DFT results

PBEsol ΔSCF on r2SCAN+rVV10 geometries run on bare, unpassivated (110) RuAl, Si atom (bonded to 2 C and 2 Cl) of intact adsorbed SiMe2Cl2, coverage = 1.00/nm2 (remark: not checked against measurements; at best metastable, as a reacted form is lower) finished: core-level Si 2p3/2 binding-energy shift (relative to Si bonded to 2 C and 2 Cl in gaseous SiMe2Cl2, after adding the adsorbate-free surface's work function) = -1.00 eV